Computed values

1. W3Mo3Co7 [No. 160]: MACE-MPA-0 (machine-learned potential) Hill-averaged shear modulus G_H 101.9 GPa, Hill-averaged Young's modulus 268.4 GPa, elastic stiffness constant C11 389.7 GPa, elastic stiffness constant C12 167.6 GPa, elastic stiffness constant C13 167.3 GPa, elastic stiffness constant C33 426.8 GPa